Simulation summary

Task: estimate the PET-MAD (a learned potential) result for Si migration along O-Si⁴⁺-O at the Si(001)/SiO2 interface (model A, around site 31, Si-O-Si angles 161° and 148°).
Answer: formation energy relative to the atom in crystalline Si 4.35 eV and energy change in the hop -0.648 eV